First-principles data

reaction Mo((CH3)3CN)2(N(CH3)2)2* + O* → Mo((CH3)3CN)2(CH3NCH2)(N(CH3)2)* + OH* on Mo(321) by rev-vdW-DF2 (remark: this method puts whole depositions too far uphill) -> reaction energy (each species adsorbed separately) -0.74 eV